DFT results

Os2Th (space group #194) by r²SCAN -> Fermi speed 3.24 10⁵ m/s
Ni3Sn-type InTi3 by r²SCAN -> Fermi speed 2.22 10⁵ m/s